Formula & System & Theory & Remark & log10 of the forward rate coefficient in s⁻¹ at 200 °C & log10 of the forward rate coefficient in s⁻¹ at 300 °C & log10 of the forward rate coefficient in s⁻¹ at 400 °C & log10(reaction probability per collision from the gas) at 300 °C, site blocking by the layer ignored \\
\hline
reaction Ru(CH3)Cp(CO)2* → Ru(CH3)Cp(CO)* + CO* on Ru(0001) precovered with 10.1 H per nm² & surface cell area 1.59 nm² & harmonic transition-state theory on optB88-vdW//rev-vdW-DF2 & the same calculation in rev-vdW-DF2 missed its lab check on clean surfaces' barriers; the search may have missed a lower arrangement of the layer; may be too fast, as any rise to the separated fragments isn't counted & 11.5 & 11.9 & 12.1 & 0.0 \\